r2SCAN gives the (010) surface of TiAl [Pmma] (17.4 Å film) a DOS near E_F (about ±0.2 eV) of 0.976 states/eV per atom.
r2SCAN+rVV10 predicts that PdPb2Cl6 (001) [P21/c] (d_slab = 12.1 Å) (remark: doubtful: it includes the strain energy of another functional's geometry) has an E_surf of 0.30 J m-2.
PBEsol gives a neutral Cu vacancy (next to 7 Cu, 1 Ni and 4 Pt) in Pt3NiCu4 [Amm2] (32-atom cell, from the pure elements) a defect formation energy of 1.48 eV.
optB88-vdW gives a neutral zirconium monovacancy in ZrAgScS4 [Imma] (28-atom supercell, elemental reference states) (remark: doubtful: it includes the strain energy of another functional's geometry) a defect formation energy of 8.50 eV.
SevenNet-l3i5 (machine-learned potential) predicts that MoVC [P3m1] has a C44 of 72.77 GPa and a polycrystalline Poisson's ratio ν (Hill average) of 0.341.
SevenNet-l3i5 (machine-learned potential) gives a neutral Sr vacancy in Sr3RuO6 [R-3] (40-atom cell, from the pure elements) a defect formation energy of 6.73 eV.
HSEsol+SOC predicts that a neutral germanium monovacancy (next to 2 Ge and 2 Si) in Ge3Si8C [Cm] (supercell of 36 atoms) has a DOS near E_F (about ±0.4 eV) of 0.061 states/eV per atom.
r2SCAN predicts that a neutral arsenic monovacancy in Cs2Cd2AsBi [P4mm] (supercell of 24 atoms) has an average outward displacement of the defect's nearest neighbors of -0.150 Å and a largest atomic shift in the host crystal of 0.151 Å.
optB88-vdW gives a neutral titanium monovacancy in Pt3TiS8 [P-3m1] (supercell of 48 atoms) a computed largest gap near E_F of 0.444 eV and a computed E_LUMO − E_HOMO of 0.000 eV.
N12-SX predicts that TeO3 [C2/m] has a computed lowest direct bandgap of 4.524 eV and a direction-averaged hole mass m_h (harmonic mean) of 2.831 m_e.
TASK gives the (001) surface of Pb2SSe [P4/nmm] (12.3 Å film) an electron affinity (EA) of 2.30 eV.
PBEsol predicts that RhNb2 [I4/mcm] has a compression modulus of 219 GPa.
r2SCAN predicts that Ga3Zn8Sr3 [P-1] has a unit-cell edge length a of 4.470 Å, a unit-cell parameter b of 8.390 Å and a c-axis length of 8.497 Å.
mBEEF gives C substituting for N in SrLaRh2N2 [P-4m2] (1 in 8) (remark: doubtful: it includes the strain energy of another functional's geometry) a substitution energy of 1.31 eV.
HSE06+D3(BJ) gives Nb8Se3S [I4mm] an E_f of -0.72 eV/atom.
HSE06+D3(BJ) gives a sheet of Zr3VSe8 [R-3m] (2 layers) (remark: doubtful: the run may have ended in a false, metastable or unconverged electronic or spin state) a workfunction of 6.14 eV.
r2SCAN predicts that Zr3C2O [C2/m] has a unit-cell edge length a of 5.723 Å, a unit-cell parameter b of 9.910 Å and a c-axis length of 5.738 Å.
r2SCAN+D3(BJ) gives a neutral Ta interstitial in Hf2Ta2SSe7 [P3m1] (36-atom cell) a largest atomic shift in the host crystal of 0.140 Å.
r2SCAN predicts that P substituting for Cu in delafossite CuGaO2 [R-3m] (14.3% P) has a unit-cell edge length a of 2.955 Å, a c-axis length of 17.33 Å, a mean dopant–neighbour distance over the 2 closest atoms of 1.952 Å and a lattice volume change on a per-atom basis of 0.320 %.
HSE06 predicts that neutral antimony on the arsenic site (next to 2 Al and 2 Ga) in AlGa5As2Sb4 [Cm] (supercell of 36 atoms) has a computed largest gap near E_F of 0.569 eV and a computed E_LUMO − E_HOMO of 0.569 eV.
HISS predicts that NaO2Br (010) [P21/c] (d_slab = 11.3 Å) has an electron affinity (EA) of 1.54 eV.
TM gives the (10-11) surface of Fe2Co2Al [R-3m] (9.9 Å film) a magnetic moment of 1.69 μB/atom.
DD-RSH-CAM predicts that a sodium atom occupying a lithium lattice site in SnSrLi2Se4 [I-42m] (site fraction 1/8) has a computed largest gap near E_F of 3.286 eV and a computed E_LUMO − E_HOMO of 3.286 eV.
PBEsol+DMFT predicts that NiMgO3 (001) [Pnma] (d_slab = 7.3 Å) has a largest persistent d-electron local moment in the paramagnet of 0.058 μ_B and a largest instantaneous d-shell magnetic moment of 1.244 μ_B.
PBEsol gives the (11-20) surface of YAgAl4Ge2 [R-3m] (10.5 Å film) a DOS near E_F (about ±0.2 eV) of 0.391 states/eV per atom.
r2SCAN gives AlAuS2 (010) [P2/c] (d_slab = 7.1 Å) an E_surf of 0.18 J m-2.
PET-MAD-S 1.6 (machine-learned potential) gives neutral gallium on the indium site in GaInAsSb [P-4m2] (32-atom supercell, elemental reference states) a defect formation energy of -0.04 eV.
rev-vdW-DF2 predicts that hcp Al (10-11) [P63/mmc] (d_slab = 19.6 Å) has a DOS near E_F (about ±0.2 eV) of 0.404 states/eV per atom.
r2SCAN predicts that PbSn2Fe2V [Cmmm] has a mean interatomic distance between lead and its 6 nearest neighbouring atoms of 2.760 Å.
PBEsol gives a neutral antimony monovacancy in GaY6Sb2 [P31m] (supercell of 27 atoms) a DOS near E_F (about ±0.4 eV) of 1.367 states/eV per atom.
r2SCAN predicts that Sr4PdAu7Sn2Ge6 [I-42m] has an E_f of -0.55 eV/atom.
rSCAN gives C substituting for N (site 3 of 3) in Sc3In2AlN6 [P-3m1] (1 in 18) (remark: doubtful: it includes the strain energy of another functional's geometry) a substitution energy of 3.88 eV.